Within r2SCAN meta-GGA, C2 Hf1 Se2 Th2 (space group I4₁/acd) is found to have a shear modulus of 58 GPa and a Young's modulus of 143 GPa. Within r²SCAN+U, GdBi23Cu8O48 (space group C2) is found to have a shear modulus of 29 GPa and a Young's modulus of 73 GPa. Al4 As2 Cs1 Ir8 Zn2 (space group P4/mmm) was studied in r2SCAN meta-GGA, where its shear modulus equals 63 GPa and its Young's modulus equals 156 GPa. Within r²SCAN+U+rVV10, Fe(NO3)2 (space group P21/c) is found to have a shear modulus of 20 GPa and a Young's modulus of 51 GPa. Within r2SCAN meta-GGA, Ag1 Bi10 La1 O28 Ta4 (space group P1) is found to have a shear modulus of 58 GPa and a Young's modulus of 146 GPa. RuTeS (space group P21/c) was studied in r²SCAN+rVV10, where its shear modulus equals 90 GPa and its Young's modulus equals 222 GPa. Within r2SCAN meta-GGA, Al1 Ge2 Na1 P4 (space group I-4) is found to have a shear modulus of 27 GPa and a Young's modulus of 72 GPa. Au2 Hg9 Pd6 Pt1 (space group Cmmm) was studied in r2SCAN meta-GGA, where its shear modulus equals 20 GPa and its Young's modulus equals 56 GPa. chalcopyrite ZnGeN₂ was studied in r2SCAN meta-GGA, where its shear modulus equals 103 GPa and its Young's modulus equals 261 GPa. Within r2SCAN meta-GGA, Co5 Ir13 Mn2 (space group Cm) is found to have a shear modulus of 161 GPa and a Young's modulus of 407 GPa. Hf3 Ni3 Sb4 (space group I-43d) was studied in r2SCAN meta-GGA, where its shear modulus equals 71 GPa and its Young's modulus equals 181 GPa. Hf3 Ni4 Zr1 (space group Pmm2) was studied in r2SCAN meta-GGA, where its shear modulus equals 38 GPa and its Young's modulus equals 106 GPa.